Simulation summary

an adlayer of atomic P on Mo(110) (1.12 nm² cell) was studied in rev-vdW-DF2 (remark: at best metastable in rev-vdW-DF2), where its φ (coverage 16.9 nm⁻²) equals 4.60 eV and its mean atoms-in-molecules (Bader) net charge per adsorbate at 16.9 per square nanometre equals -0.26 e.
a fully strained (unrelaxed in-plane) epitaxial Os layer on Re(0001) (3 atomic layers) was studied in r2SCAN+rVV10, where its electronic work function (EWF) equals 5.43 eV, its d_min(first layer–Re_sub) equals 2.70 angstrom, its average Bader charge of the first-layer atoms equals -0.16 e, its abs(μ_spin) per atom (Hirshfeld, top layer) equals 0.00 μB and its top-layer d-band centroid relative to the Fermi energy equals -1.75 eV.
an adlayer of Cp on Si/Ti-terminated C54-TiSi2(131) (axes a < b < c) (periodic surface cell of 1.11 square nanometres) was studied in rev-vdW-DF2, where its φ (coverage 0.9 nm⁻²) equals 4.24 eV, its mean atoms-in-molecules (Bader) net charge per adsorbate at 0.9 per square nanometre equals -0.48 e, its φ (coverage 1.8 nm⁻²) equals 4.16 eV, its mean atoms-in-molecules (Bader) net charge per adsorbate at 1.8 per square nanometre equals -0.50 e, its φ (coverage 2.7 nm⁻²) equals 4.21 eV and its mean atoms-in-molecules (Bader) net charge per adsorbate at 2.7 per square nanometre equals -0.52 e.
Within rev-vdW-DF2, H adlayer on the Pt(111) surface (periodic surface cell of 1.29 square nanometres) is found to have a φ (coverage 7.0 nm⁻²) of 5.72 eV, a mean atoms-in-molecules (Bader) net charge per adsorbate at 7.0 per square nanometre of -0.04 e, a φ (coverage 9.3 nm⁻²) of 5.62 eV, a mean atoms-in-molecules (Bader) net charge per adsorbate at 9.3 per square nanometre of -0.04 e, a φ (coverage 11.7 nm⁻²) of 5.50 eV and a mean atoms-in-molecules (Bader) net charge per adsorbate at 11.7 per square nanometre of -0.03 e.
Within r2SCAN+rVV10, one Pd adatom on free-standing graphene with an alternating N,O rim-substituted divacancy (4 substituted sites) (initial adsorption site, periodic layer of 70 atoms per supercell) is found to have an adatom-side work function of 3.83 eV.
A free-standing 1.23 nm diameter [100] nanowire of Ir [Fm-3m, #225] (32 atoms/cell) was studied in r2SCAN (remark: this method missed its lab check on elements' work functions), where its workfunction ϕ equals 5.00 eV.
Within rev-vdW-DF2, CHC* on Rh(111) (periodic surface cell of 1.01 square nanometres) (remark: the surface itself rearranges) is found to have a φ (coverage 7.0 nm⁻²) of 4.08 eV, a mean atoms-in-molecules (Bader) net charge per adsorbate at 7.0 per square nanometre of -0.43 e, a φ (coverage 7.9 nm⁻²) of 4.22 eV, a mean atoms-in-molecules (Bader) net charge per adsorbate at 7.9 per square nanometre of -0.40 e, a φ (coverage 8.9 nm⁻²) of 3.92 eV and a mean atoms-in-molecules (Bader) net charge per adsorbate at 8.9 per square nanometre of -0.40 e.
A free-standing 1.85 nm diameter [100] nanowire of AlIr [Pm-3m, #221] (60-atom Al30Ir30 repeat unit) was studied in r2SCAN (remark: this method missed its lab check on elements' work functions), where its workfunction ϕ equals 4.38 eV.
Within rev-vdW-DF2, an adlayer of CH3C on the Si-terminated (110) surface of Mo3Si (periodic surface cell of 1.35 square nanometres) is found to have a φ (coverage 5.9 nm⁻²) of 4.00 eV, a mean atoms-in-molecules (Bader) net charge per adsorbate at 5.9 per square nanometre of -1.24 e, a φ (coverage 7.4 nm⁻²) of 3.86 eV, a mean atoms-in-molecules (Bader) net charge per adsorbate at 7.4 per square nanometre of -1.24 e, a φ (coverage 8.9 nm⁻²) of 3.76 eV and a mean atoms-in-molecules (Bader) net charge per adsorbate at 8.9 per square nanometre of -1.21 e.
Within rev-vdW-DF2, an adlayer of tmm on Ru(0001) (1.02 nm² cell, tmm: trimethylenemethane) (remark: a forced packing, past saturation) is found to have a φ (coverage 5.9 nm⁻²) of 4.49 eV and a mean atoms-in-molecules (Bader) net charge per adsorbate at 5.9 per square nanometre of -0.41 e.
CO-covered Si-terminated tetragonal WSi2(112) (periodic surface cell of 1.24 square nanometres) was studied in rev-vdW-DF2 (remark: the surface itself rearranges; at best metastable in rev-vdW-DF2), where its φ (coverage 8.0 nm⁻²) equals 5.59 eV, its mean atoms-in-molecules (Bader) net charge per adsorbate at 8.0 per square nanometre equals -0.59 e, its φ (coverage 12.1 nm⁻²) equals 5.55 eV and its mean atoms-in-molecules (Bader) net charge per adsorbate at 12.1 per square nanometre equals -0.92 e.
Within r2SCAN+rVV10, one Al atom on free-standing pristine monolayer 1T-TiS2 (where it lands, in a periodic sheet of 48 atoms) is found to have an adatom-side work function of 5.31 eV.
Within r2SCAN+rVV10, an inhibitor layer of aniline (bound by aniline → C6H6N* + ½ H2) on bare W(110) (1.48 nm² cell, 0.7 molecules per nm²) is found to have a vacuum level relative to the Fermi level, E_vac − E_F of 4.14 eV.
Within r2SCAN+rVV10, one Sc atom on free-standing graphene with a divacancy whose 4 rim atoms each carry one H (where it lands, in a periodic sheet of 74 atoms) is found to have an adatom-side work function of 3.45 eV.
a fully strained (unrelaxed in-plane) epitaxial Fe layer on Re(0001) (2 atomic layers) was studied in r2SCAN+rVV10, where its electronic work function (EWF) equals 4.37 eV, its d_min(first layer–Re_sub) equals 2.63 angstrom, its average Bader charge of the first-layer atoms equals 0.13 e, its abs(μ_spin) per atom (Hirshfeld, top layer) equals 3.03 μB and its top-layer d-band centroid relative to the Fermi energy equals -1.28 eV.
Within rev-vdW-DF2, the SiF(ads) layer on TiSi(210) (Si-term., b < c < a) (periodic surface cell of 0.97 square nanometres) is found to have a φ (coverage 10.3 nm⁻²) of 6.62 eV, a mean atoms-in-molecules (Bader) net charge per adsorbate at 10.3 per square nanometre of -0.19 e, a φ (coverage 12.3 nm⁻²) of 6.66 eV, a mean atoms-in-molecules (Bader) net charge per adsorbate at 12.3 per square nanometre of -0.20 e, a φ (coverage 13.3 nm⁻²) of 6.71 eV and a mean atoms-in-molecules (Bader) net charge per adsorbate at 13.3 per square nanometre of -0.19 e.
Within rev-vdW-DF2, an atomic O adlayer on Si-terminated hexagonal MoSi2(10-11) (periodic surface cell of 1.07 square nanometres) (remark: the surface itself rearranges; at best metastable in rev-vdW-DF2; lies above a mixture of thinner and denser layers in rev-vdW-DF2; may be far too high, as forms that rebuild the surface were set aside) is found to have a φ (coverage 16.9 nm⁻²) of 5.87 eV and a mean atoms-in-molecules (Bader) net charge per adsorbate at 16.9 per square nanometre of -1.52 e.
Within RPBE on rescaled r2SCAN geometries, a free-standing 0.51 nm thick (10-10) film of NTa [P-6m2, #187] (Ta-terminated upper face, dissimilar lower face, 4 atomic layers) (remark: this method missed its lab check on elements' work functions) is found to have a WF (avg. of top and bottom faces) of 5.34 eV.
Within r2SCAN+rVV10, a bare Al(100) surface (in-plane supercell area: 1.27 nm2) is found to have an electronic work function of 4.42 eV.
Within rev-vdW-DF2, layer of Ru adatoms on the Al-terminated (100) surface of RuAl (periodic surface cell of 1.07 square nanometres) (remark: lies above a mixture of thinner and denser layers in rev-vdW-DF2; the program warned about an electronic state) is found to have a φ (coverage 11.2 nm⁻²) of 4.90 eV, a mean atoms-in-molecules (Bader) net charge per adsorbate at 11.2 per square nanometre of -0.80 e, a φ (coverage 13.0 nm⁻²) of 5.00 eV and a mean atoms-in-molecules (Bader) net charge per adsorbate at 13.0 per square nanometre of -0.66 e.
Within rev-vdW-DF2, N-covered θ-CuAl2(001) surface with Al termination (atomic N adlayer) (periodic surface cell of 1.46 square nanometres) (remark: the surface itself rearranges; lies above a mixture of thinner and denser layers in rev-vdW-DF2) is found to have a φ (coverage 11.6 nm⁻²) of 3.99 eV, a mean atoms-in-molecules (Bader) net charge per adsorbate at 11.6 per square nanometre of -2.26 e, a φ (coverage 12.3 nm⁻²) of 4.00 eV, a mean atoms-in-molecules (Bader) net charge per adsorbate at 12.3 per square nanometre of -2.26 e, a φ (coverage 13.0 nm⁻²) of 4.25 eV and a mean atoms-in-molecules (Bader) net charge per adsorbate at 13.0 per square nanometre of -2.27 e.
a fully strained (unrelaxed in-plane) epitaxial Ir layer on Mg(0001) (2 atomic layers) was studied in r2SCAN+rVV10, where its electronic work function (EWF) equals 5.10 eV, its d_min(first layer–Mg_sub) equals 2.70 angstrom, its abs(μ_spin) per atom (Hirshfeld, top layer) equals 0.95 μB and its top-layer d-band centroid relative to the Fermi energy equals -1.79 eV.
A free-standing 0.93 nm diameter [110] nanowire of CoAl [Pm-3m] (24 atoms per repeat, as Al12Co12) was studied in r2SCAN on rescaled PBEsol geometries (remark: this method missed its lab check on elements' work functions), where its workfunction ϕ equals 4.14 eV.
initially bare Cu(110), after adsorbing 1.4 F per nm² (0.72 nm² cell) was studied in RPBE//r2SCAN+rVV10 (remark: r2SCAN+rVV10 missed its lab check on level shifts), where its electronic work function equals 4.79 eV and its change in surface work function compared with the surface before modification equals 0.49 eV.